monoclinic WMoS3Se (#6) by GLLB-SC (remark: doubtful) -> electron effective mass 0.57 m_e
SnGeSe3S, two-dimensional crystal by GGA-PBEsol (remark: doubtful: the gap is so narrow that the bands may be inverted) -> electron effective mass 0.37 m_e